Computed values

- amorphous SiO₂ surface with an OH density of 4.1 nm⁻², reaction O-H* + SiMe2(C2H4CF3)(NMe2) → O-SiMe2(C2H4CF3)* + HNMe2 (SiMe2(C2H4CF3)(NMe2) = (dimethylamino)dimethyl(3,3,3-trifluoropropyl)silane), A = 1.45 nm², P = 10 Pa: transition-state theory on rev-vdW-DF2//r²SCAN+rVV10 (remark: this method missed its lab check on sticking probabilities; one patch of a glass that a learned potential made; the saddle may be that of another motion; the slab has a lower form) log10 of the net rate per site in s⁻¹ at 150 °C, for this reaction in the absence of competing ones 0.2, log10 of the net rate per site in s⁻¹ at 250 °C, for this reaction in the absence of competing ones -0.6, log10 of the net rate per site in s⁻¹ at 350 °C, for this reaction in the absence of competing ones -1.1, log10 of the net rate per site in s⁻¹ at 450 °C, for this reaction in the absence of competing ones -1.5